According to DFT (PBEsol), LuSc3Ti2Co6 (No. 8) has an average distance from Sc to its 14 nearest neighbors of 2.843 Å and an average distance from Lu to its 14 nearest neighbors of 2.860 Å.